First-principles data

With DFT (r2SCAN), we obtain for SmCu2Ga2(103) surface (I4/mmm, tetragonal) (slab: large) an adsorption energy of H2O by r2SCAN of -0.81 eV, an adsorption energy of NH3 by r2SCAN of -0.99 eV and an adsorption energy of H2O less that of NH3 by r2SCAN of 0.177 eV.

Calculations on ZrWSi (Pnma, orthorhombic) with DFT (r2SCAN) yield an adsorption energy of H2O by r2SCAN of -0.93 eV, an adsorption energy of NH3 by r2SCAN of -1.21 eV and an adsorption energy of H2O less that of NH3 by r2SCAN of 0.281 eV.

With DFT (r2SCAN), we obtain for TbCo2Ni3(010) surface (Cmmm, orthorhombic) an adsorption energy of H2O by r2SCAN of -0.84 eV.

Calculations on FeCo4Ni4(301) surface (I4/mmm, tetragonal) with DFT (r2SCAN) yield an adsorption energy of H2O by r2SCAN of -0.54 eV, an adsorption energy of NH3 by r2SCAN of -0.89 eV and an adsorption energy of H2O less that of NH3 by r2SCAN of 0.35 eV.

Calculations on the (100) surface of Co2PS3 (P21) (slab: large) with DFT (r2SCAN) yield an adsorption energy of H2O by r2SCAN of -0.68 eV, an adsorption energy of NH3 by r2SCAN of -1.18 eV and an adsorption energy of H2O less that of NH3 by r2SCAN of 0.499 eV.

Calculations on TiCoB3(001) surface (Cmcm, orthorhombic) (slab: large) with DFT (r2SCAN) yield an adsorption energy of H2O by r2SCAN of -0.99 eV, an adsorption energy of NH3 by r2SCAN of -1.27 eV and an adsorption energy of H2O less that of NH3 by r2SCAN of 0.279 eV.

With DFT (r2SCAN), we obtain for MnPt2Cu5(201) surface (Pbam, orthorhombic) an adsorption energy of H2O by r2SCAN of -0.65 eV, an adsorption energy of NH3 by r2SCAN of -0.97 eV and an adsorption energy of H2O less that of NH3 by r2SCAN of 0.322 eV.

With DFT (r2SCAN), we obtain for MnCo3Ga4(104) surface (P4/mmm, tetragonal) an adsorption energy of H2O by r2SCAN of -0.45 eV, an adsorption energy of NH3 by r2SCAN of -0.76 eV and an adsorption energy of H2O less that of NH3 by r2SCAN of 0.317 eV.

Calculations on the (110) surface of inverse Heusler Fe2CoSi (F-43m) with DFT (r2SCAN) yield an adsorption energy of H2O by r2SCAN of -0.54 eV, an adsorption energy of NH3 by r2SCAN of -0.87 eV and an adsorption energy of H2O less that of NH3 by r2SCAN of 0.328 eV.

With DFT (r2SCAN), we obtain for Ni2TiO4(100) surface (Fd-3m, cubic) an adsorption energy of H2O by r2SCAN of -1.30 eV, an adsorption energy of NH3 by r2SCAN of -1.28 eV and an adsorption energy of H2O less that of NH3 by r2SCAN of -0.023 eV.

Calculations on CoRu3(0001) surface (P6_3/mmc, hexagonal) with DFT (r2SCAN) yield an adsorption energy of H2O by r2SCAN of -0.48 eV, an adsorption energy of NH3 by r2SCAN of -0.97 eV and an adsorption energy of H2O less that of NH3 by r2SCAN of 0.491 eV.

With DFT (r2SCAN), we obtain for Ag8GaAl2(010) surface (C2/m, monoclinic) (slab: large) an adsorption energy of H2O by r2SCAN of -0.33 eV, an adsorption energy of NH3 by r2SCAN of -0.63 eV and an adsorption energy of H2O less that of NH3 by r2SCAN of 0.298 eV.

With DFT (r2SCAN), we obtain for the (10-10) surface of NiAuBi2 (P-3m1) an adsorption energy of H2O by r2SCAN of -0.22 eV, an adsorption energy of NH3 by r2SCAN of -0.23 eV and an adsorption energy of H2O less that of NH3 by r2SCAN of 0.011 eV.

With DFT (r2SCAN), we obtain for Er2MoO6(42-1) surface (C2/c, monoclinic) (slab: large) an adsorption energy of H2O by r2SCAN of -1.46 eV.

Calculations on Li3CaAg2(100) surface (C2/m, monoclinic) with DFT (r2SCAN) yield an adsorption energy of H2O by r2SCAN of -0.80 eV, an adsorption energy of NH3 by r2SCAN of -0.75 eV and an adsorption energy of H2O less that of NH3 by r2SCAN of -0.048 eV.

Calculations on HfNiRh2(111) surface (P4/mmm, tetragonal) with DFT (r2SCAN) yield an adsorption energy of H2O by r2SCAN of -0.86 eV, an adsorption energy of NH3 by r2SCAN of -1.11 eV and an adsorption energy of H2O less that of NH3 by r2SCAN of 0.243 eV.